At the HSE06 hybrid DFT level, interstitial vanadium (V, which isn't a vacancy) in 4H-SiC (space group P63mc) (in the lowest form on its migration path) (remark: not checked against measurements) shows a relaxation volume at charge +2, Fermi level at the top of the valence band of 10.0 Å^3 and a defect relaxation volume in charge state +2 at EF = E_CBM of 10.7 Å^3. At the HSE06 hybrid DFT level, interstitial H next to interstitial H in monoclinic HfO2 (space group P21/c) (in its lowest form at each charge) (remark: not checked against measurements) shows an Ω_rel at q = 0 of 3.1 Å^3, a formation energy sensitivity to equibiaxial tensile strain in the (001) plane for the defect with charge 0, ∂E_form/∂ε of -74 meV/% and a slope of defect formation energy vs. axial tensile strain, uniaxial stress in the [100] direction, q = 0 of -5 meV/%. At the r2SCAN meta-GGA level, the Ga–Mn complex (Ga_{Si}–Mnᵢ) in Si-I (most stable geometry for each charge state) shows an Ω_rel at q = 0 of 7.6 Å^3, a lower bound over defect orientations of the formation energy change per unit tensile biaxial strain in the (001) plane, defect charge 0 of -66 meV/%, an upper bound over defect orientations of the formation energy change per unit tensile biaxial strain in the (001) plane, defect charge 0 of -54 meV/%, a lowest slope of formation energy vs. tensile strain among defect orientations, uniaxial stress along [110], charge 0 of -31 meV/% and a rate of change of the formation energy with uniaxial-stress tensile strain along [110], q = 0, highest value over orientations of -21 meV/%.